DFT results

compound, space group, method, "weighted electron mobility, the mobility times the density-of-states mass to the power 3/2 [cm²/(V s)]", "electron mobility along c, where the crystal is tetragonal, trigonal or hexagonal [cm²/(V s)]"
MgBeSi2P4, I-4, "PBEsol, with HSE06's band energies", 170, 410